HSE06-D3(BJ)//r2SCAN+rVV10 gives the etch step (*O)SiF3 + HBr(g) → *OH + SiBrF3(g) (HBr breaking the last Si-O back bond; once the site has reacted with 1 HF) on hydroxylated α-quartz SiO2(0001) (9.7 geminal silanols/nm²) (1.44 nm² supercell) (remark: not checked against measurements) an initial-state adsorption energy Ead (negative for binding) of -0.27 eV, a ΔE (separated reactants → separated products) of 0.30 eV, a reaction energy before product desorption (relative to isolated reactants) of -0.11 eV and a desorption energy E_des of the volatile product of 0.42 eV.
r2SCAN+rVV10 predicts that single Au atom on S-deficient freestanding monolayer 1H-MoS2, two neighbouring S atoms removed from the top surface (where the adatom comes to rest from above, 2D periodic sheet model with 79 atoms) has a highest occupied molecular orbital (HOMO) energy with respect to the vacuum on the atom's side of the sheet of -5.19 eV and a LUMO energy relative to the vacuum level on the atom's side of -4.80 eV.
r2SCAN+rVV10 predicts that the etch reaction ZnF2(s) + 2 CH3OH(g) → Zn(OCH3)2(g) + 2 HF(g) of bulk ZnF2 (P42/mnm) has an energy of the overall reaction per atom removed of 3.63 eV.
LAK on r2SCAN geometries gives an O atom (bonded to 1 In, 2 Ga and 1 Zn; 3.92 Å from the defect) at interstitial H (charge +1; as a hydroxyl; nearest metals Zn at 2.5 Å, Zn at 2.5 Å, Zn at 2.5 Å, Ga at 3.2 Å and Ga at 3.2 Å) in amorphous 1:2:1 indium-gallium-zinc oxide (remark: such values missed their lab check; a learned potential made the glass) an electric quadrupole coupling constant C_Q of the O-17 nucleus of 2.49 MHz.
CCSD(T)//ωB97X-D3(BJ) predicts that the gas-phase reaction e + MoOCl → MoCl + O⁺ + 2e (remark: not checked against measurements; a large triples correction) has a minimum energy thermochemically required for the reaction at 0 K of 19.87 eV.
r2SCAN predicts that a surface Si vacancy on Si/Ta-terminated Ta2Si(110) (CuAl2 structure) (most stable termination, unreconstructed) (remark: not checked against measurements; its lowest form is Ta vacancy plus Ta on Si's site; this ideal face wouldn't be stable in equilibrium) has a ν0 along [001] from the Vineyard formula of 11 THz and a magnitude of the imaginary frequency at the saddle point, along [001] of 3.3 THz.
LAK ΔSCF on r2SCAN geometries gives a Zn atom (neighbours O at 1.94, 2.02, 2.02 and 2.03 Å; nearest metal In at 3.08 Å) in amorphous 3:2:1 indium-gallium-zinc oxide (undefected host, quenched structure no. 1) (remark: not checked against measurements; a learned potential made the glass) an EB(Zn 2p) − ⟨EB(Zn 2p, defect-free film)⟩ of 0.04 eV.
r2SCAN+rVV10 gives the reaction O-GaMe2* + H2O → O-GaMe(OH)* + CH4 (co-reactant's ligand exchange; following O-H* + GaMe3 → O-GaMe2* + CH4; the grafted Ga is bonded to one O and one OH of the surface) on hydroxylated bixbyite In2O3(111) with 3.4×10¹⁴ cm⁻² bridging OH groups (surface cell area 1.78 nm²) a Ga–O distance for the bond formed in the reaction, in the product of 1.81 Å and a H–O distance for the bond formed in the reaction, in the product of 0.96 Å.
r2SCAN + transition-state theory gives interstitial H in amorphous In-Zn oxide (In:Zn = 1:3) (mean over samples) (remark: a learned potential made the glass; the activation energy is too high, to judge by measurements) an activation energy for defect diffusion (charge +1, 100–400 °C) of 1.30 eV.
PBE0-D3(BJ) gives gaseous Si(OMe)3(acac) (acac: acetylacetonato) a shortest Si-O bond in the coordination sphere of the central atom of 1.640 Å, a maximum centre–ligand Si–O bond distance of 1.936 Å, an intrinsic atomic orbital charge on the central Si of 1.77 e and a Q_Bader of the central Si of 3.28 e.
B2GP-PLYP-D3(BJ)//ωB97X-D3(BJ) predicts that the gas-phase dissociation TiCl → Ti + Cl (remark: not checked against measurements; a ground state's spin is unsure) has a BDE(0 K) of 4.28 eV.
r2SCAN predicts that an O atom (bonded to 2 In and 1 Ga at 1.83 to 2.30 Å) in amorphous 10:1:1 indium-gallium-zinc oxide (undefected host, quenched structure no. 3) (remark: such values missed their lab check; a learned potential made the glass) has an electric quadrupole coupling constant C_Q of the O-17 nucleus of 4.52 MHz and an electric-field-gradient (EFG) asymmetry η of 0.44.
r2SCAN+rVV10 predicts that the band of the twist of NH2 bonded to Hf and Si (one mode per cell) at the reacting site after the step N-H* + HfCl4 → N-HfCl3* + HCl on 2×1-reconstructed (100) face of silicon with each row consisting of identically oriented NH2–Si–Si–H dimers (1.2 nm² supercell) (remark: the product may have lower forms) has a harmonic frequency of 987 cm^-1 and a harmonic frequency with H replaced by D of 714 cm^-1.
harmonic transition-state theory on r2SCAN+rVV10//rev-vdW-DF2 gives the reaction Ti(N(CH3)2)2Cl* → Ti(N(CH3)2)2* + Cl* on N/Ti-terminated TiN(100) (remark: the same calculation in rev-vdW-DF2 missed its lab check on barriers) a base-10 logarithm of the forward reaction rate constant in s⁻¹ at 200 °C of 2.5, a base-10 logarithm of the forward reaction rate constant in s⁻¹ at 300 °C of 4.3, a base-10 logarithm of the forward reaction rate constant in s⁻¹ at 400 °C of 5.6 and a common logarithm of the rate constant of the back reaction in s⁻¹ per site, at 300 °C and unit coverages of 9.1.
PBE0-D3(BJ) predicts that gaseous TaH (remark: spin-orbit coupling is treated only roughly; a ground state's spin is unsure) has an energy of the quintet relative to the triplet of -16.6 kJ/mol and a ΔE(BS singlet − triplet) of 24.6 kJ/mol.
r2SCAN+rVV10 gives the reaction PH3(g) → PH2* + H* (dissociative adsorption; PH2 goes to the Si atom and H to the Ga atom) at the two atoms of one dimer (bare Si and bare Ga) on clean Si(001) 2×1 (surface cell area 2.36 nm²) a zero-point correction to ETS, with the separated reactants as the zero of energy of -0.04 eV and a zero-point energy correction to the reaction energy from the separated reactants to the product of 0.02 eV.